Calculated properties

rhombohedral Pb₂ZnTeO₆ in R3̄, No. 148 by r2SCANh → enthalpy of formation -1.29 eV/atom